First-principles data

Sn3PtS6Se2 [P3m1], under uniaxial strain of +1.2% in the [11-20] direction
functional: rVV10
softest optical mode frequency at q = 0 (negative if unstable): 16.43 cm⁻¹

AgHg2BSe4 [I-4], -1.6% (001) biaxial strain
functional: r2SCAN
softest optical mode frequency at q = 0 (negative if unstable): 11.95 cm⁻¹